Computed values

Q: What does GW (G₀W₀@PBEsol) give for tetragonal Ga4InP2As3 (I-4m2, No. 119)?
A: The computed widest DOS gap near the Fermi level E_F is 1.250 eV and the computed E_LUMO − E_HOMO is 1.250 eV.

Q: What does WC give for tetragonal PtRh (I4_1/amd, No. 141)?
A: The DOS within ~0.2 eV of E_F is 1.726 states/eV per atom and the mean Fermi velocity ⟨v_F⟩ is 3.765 10⁵ m/s.

Q: What does MACE-MPA-0 (machine-learned potential) give for the V_O[0] defect (4-fold site) in orthorhombic YbLaO3 (Pnma, No. 62) (relative to the pure elements, supercell of 40 atoms)?
A: The E_form is 0.33 eV.

Task: estimate the hybrid DFT (HSE06) result for the (11-20) facet of trigonal MnNaCs2H6 (P-3m1, No. 164) (9.3 Å thick film).
Answer: electron affinity 1.54 eV

Q: What does MS1 give for kesterite SnZnCu2Se4 (I-4, No. 82)?
A: The computed E_LUMO − E_HOMO is 0.035 eV.

Q: What does r2SCAN+D3(BJ) give for a neutral Pt-on-S antisite (site 5 of 8) in PtTiNb2S8 (P3m1) (36-atom cell)?
A: The DOS within ~0.4 eV of E_F is 0.391 states/eV per atom.

Q: What does RS-DDH give for Ag2CdSiSSe3 (Cm)?
A: The computed widest DOS gap near the Fermi level E_F is 1.492 eV and the computed E_LUMO − E_HOMO is 1.492 eV.

Q: What does DFT (r2SCAN) give for the (100) facet of tetragonal SnZr2Mg (I4/mmm, No. 139) (4.3 Å thick film)?
A: The γ_surf is 1.37 J/m2.

Q: What does MACE-MPA-0 (machine-learned potential) give for Sb substituting for Ti in TiSnS2Se2 (Imm2) (1 in 6)?
A: The substitutional energy is 3.09 eV.

Q: What does hybrid DFT (HSE06) give for a boron-for-copper substitution in Cu2 Hg1 Sn1 Te4 (I$\bar{4}$2m) (on 1 of 8 sublattice sites) (remark: doubtful: it includes the strain energy of another functional's geometry)?
A: The substitutional energy is 3.55 eV.

Task: estimate the hybrid DFT (HSE06) result for cubic WN2 (Fd-3m, No. 227).
Answer: computed widest DOS gap near the Fermi level E_F 1.386 eV and computed E_LUMO − E_HOMO 1.386 eV

Q: What does r2SCAN+SOC give for the (11-20) facet of trigonal PdRh (P3m1, No. 156) (5.4 Å thick film)?
A: The work function Φ is 4.88 eV.

Task: estimate the DFT (PBEsol) result for the (110) facet of monoclinic In3Ag8 (C2/m, No. 12) (7.4 Å thick film).
Answer: work function Φ 4.36 eV

Q: What does PBEsol+DMFT give for rhombohedral FeMn3S6 (R-3, No. 148)?
A: The maximum long-time d-shell magnetic moment in the paramagnetic phase is 3.799 μB and the max. instantaneous d moment is 3.947 μB.

Task: estimate the SevenNet-l3i5 (machine-learned potential) result for monoclinic Ag2BaGeSeS3 (Cm, No. 8).
Answer: formation energy -0.77 eV per atom

Task: estimate the DFT (PBEsol) result for trigonal NiCoFeMn (P3m1, No. 156).
Answer: formation energy 0.00 eV per atom

Task: estimate the HSEsol result for the (100) surface of CaNiPN (P4/nmm) (10.9 Å film).
Answer: work function Φ 3.28 eV

Task: estimate the r2SCAN+rVV10 result for the As_Te defect (site 5 of 5) in monoclinic Ge2Sb4Se3Te5 (Cm, No. 8) (substituted fraction x = 1/15).
Answer: substitutional energy 0.26 eV

Task: estimate the DFT (PBEsol) result for the (100) facet of tetragonal In2PtSc (I4/mmm, No. 139) (9.0 Å thick film).
Answer: work function Φ 4.09 eV

Q: What does TASK give for monoclinic Al3In4As6Sb (Cm, No. 8)?
A: The computed widest DOS gap near the Fermi level E_F is 1.151 eV and the computed E_LUMO − E_HOMO is 1.151 eV.

Q: What does hybrid DFT (HSE06) give for the (001) surface of CoNiSi (Pnma) (14.0 Å film)?
A: The work function Φ is 4.72 eV.

Q: What does DFT (r2SCAN) give for a neutral Tl-on-Y antisite in YScTl2Te4 (P2/m) (32-atom cell)?
A: The mean outward relaxation of the nearest neighbours around the defect is 0.061 Å and the maximum displacement of a host atom from its unrelaxed position is 0.076 Å.

Task: estimate the hybrid DFT (HSE06) result for hexagonal CuLuO2 (P6_3/mmc, No. 194).
Answer: computed widest DOS gap near the Fermi level E_F 3.941 eV and computed E_LUMO − E_HOMO 3.941 eV

Q: What does HISS give for the (100) facet of orthorhombic PdRb2SSe (Cmc2_1, No. 36) (3.7 Å thick film)?
A: The electron affinity is 1.68 eV.